With LDA, we obtain for a (001) film of Mg-In-Sn compound Mg5In2Sn2 (around 12 Å in thickness, indices relative to the ordered structure's axes) (remark: doubtful) a density of electronic states g(E) within roughly 0.2 eV on either side of the Fermi level of 0.376 states/eV per atom.
With HSE06, we obtain for the (001) surface plane of Ti-Nb compound Ti3Nb2 (I4/mmm) (7.3 Å thin film) a density of electronic states g(E) within roughly 0.2 eV on either side of the Fermi level of 1.503 states/eV per atom.
With r²SCAN, we obtain for the (100) surface of ScRu2Ga2 (P4/mbm) (3.5 Å film) a density of electronic states g(E) within roughly 0.2 eV on either side of the Fermi level of 0.551 states/eV per atom.
With HSEsol, we obtain for the (110) surface plane of Sc-Ti-Ir compound Sc4TiIr5 (P4/mmm) (6.5 Å thin film) a density of electronic states g(E) within roughly 0.2 eV on either side of the Fermi level of 0.399 states/eV per atom.
Calculations on the (001) surface plane of HfNb2Sb (hafnium niobium antimonide) (Cmcm) (7.1 Å thin film) with HSE06 yield a density of electronic states g(E) within roughly 0.2 eV on either side of the Fermi level of 0.635 states/eV per atom.
Calculations on a sheet of PtNb2Se6 (platinum niobium selenide) (C2/m) (1 ML) with BEEF-vdW yield a density of electronic states g(E) within roughly 0.2 eV on either side of the Fermi level of 0.206 states/eV per atom.
Calculations on the (110) surface plane of V-Mo compound V3Mo (Fm-3m) (6.4 Å thin film) with HISS yield a density of electronic states g(E) within roughly 0.2 eV on either side of the Fermi level of 0.849 states/eV per atom.
Calculations on the (101) surface of Ti4NbGe3 (I4/mcm) (11.3 Å film) with r²SCAN yield a density of electronic states g(E) within roughly 0.2 eV on either side of the Fermi level of 0.862 states/eV per atom.
Calculations on the (11-20) surface plane of Ag-Cu compound AgCu2 (P3_112) (8.4 Å thin film) with r2SCAN+SOC yield a density of electronic states g(E) within roughly 0.2 eV on either side of the Fermi level of 0.273 states/eV per atom.
Calculations on a (11-20)-oriented Ir surface (R-3m) (10.8 Å thin film) with HSE06 yield a density of electronic states g(E) within roughly 0.2 eV on either side of the Fermi level of 0.829 states/eV per atom.
With HISS, we obtain for the (001) surface of PtAg8 (I4/mmm) (4.0 Å film) (remark: doubtful) a density of electronic states g(E) within roughly 0.2 eV on either side of the Fermi level of 0.231 states/eV per atom.
With HSE06, we obtain for the (100) surface plane of Zr4NiS8 (zirconium nickel sulfide) (C2/m) (4.2 Å thin film) a density of electronic states g(E) within roughly 0.2 eV on either side of the Fermi level of 0.229 states/eV per atom.
With r²SCAN, we obtain for the (110) surface of ScFeIrRh (F-43m) (8.7 Å film) a density of electronic states g(E) within roughly 0.2 eV on either side of the Fermi level of 0.502 states/eV per atom, a spin polarization near the Fermi level of -40.59 % and a largest single-site spin moment (m_max) of 3.419 Bohr magnetons.
With r²SCAN, we obtain for the (10-11) surface plane of Ba-Ca-Mg-Sn compound BaCa2Mg2Sn2 (R-3m) (13.0 Å thin film) a density of electronic states g(E) within roughly 0.2 eV on either side of the Fermi level of 0.485 states/eV per atom.
Calculations on the (110) surface plane of Mg-Sc-Ni compound MgSc5Ni4 (P4/mmm) (8.9 Å thin film) with r2SCAN+rVV10 yield a density of electronic states g(E) within roughly 0.2 eV on either side of the Fermi level of 0.703 states/eV per atom.
Calculations on a (0001) film of Rh2Co (about 13 Å thick ({111} on the underlying cubic axes), with Ag for the outermost Rh) with r²SCAN yield a density of electronic states g(E) within roughly 0.2 eV on either side of the Fermi level of 0.827 states/eV per atom, a spin polarization near the Fermi level of -56.39 % and a largest single-site spin moment (m_max) of 2.094 Bohr magnetons.
Calculations on the Sr-Mg-Al compound Sr4Mg3Al (P4/mmm) with HSE06 yield a density of electronic states g(E) within roughly 0.2 eV on either side of the Fermi level of 0.657 states/eV per atom.
Calculations on the (001) surface plane of Ta-Pt compound TaPt8 (I4/mmm) (3.9 Å thin film) with SG4 yield a density of electronic states g(E) within roughly 0.2 eV on either side of the Fermi level of 1.030 states/eV per atom.
With HSE06, we obtain for a (010) film of CaMg2Cu2 (about 9 Å thick (on the ordered crystal's own axes)) (remark: doubtful) a density of electronic states g(E) within roughly 0.2 eV on either side of the Fermi level of 0.447 states/eV per atom.
Calculations on a (10-10) film of Ag5Al (about 9 Å thick ({11-20} on the underlying hexagonal axes)) with LDA (remark: doubtful) yield a density of electronic states g(E) within roughly 0.2 eV on either side of the Fermi level of 0.382 states/eV per atom.
With MS-B86bl, we obtain for BaZnGe (P63/mmc) a density of electronic states g(E) within roughly 0.2 eV on either side of the Fermi level of 0.255 states/eV per atom.
Calculations on the Sc-Ti-Ir-Ni compound ScTiIrNi (F-43m) with HISS+SOC yield a density of electronic states g(E) within roughly 0.2 eV on either side of the Fermi level of 0.459 states/eV per atom and a Fermi-surface average of vF of 4.760 10⁵ m/s.
Calculations on the (110) surface of Y4ScAg5 (P4/mmm) (7.4 Å film) with HSE06 yield a density of electronic states g(E) within roughly 0.2 eV on either side of the Fermi level of 0.710 states/eV per atom.
With PBEsol, we obtain for the (100) surface plane of Gd2CoAl4Ge2 (gadolinium cobalt aluminum germanide) (I4/mmm) (6.2 Å thin film) a density of electronic states g(E) within roughly 0.2 eV on either side of the Fermi level of 0.658 states/eV per atom, a spin polarization near the Fermi level of -17.34 % and a largest single-site spin moment (m_max) of 7.012 Bohr magnetons.